Computed values

crystal, symmetry, system, method, result
chalcopyrite AgInSe2(110), I-42d, thickness t = 10.7 Å, GGA-PBE, VBM depth below vacuum 5.64 eV
Bi2Sb2Se3Te3(010), Cm, thickness t = 4.2 Å, GGA-PBE, average distance from each atom to its closest neighbor 2.700 Å; slab thickness between the outermost nuclei 4.149 Å; shortest nearest-neighbor distance 2.560 Å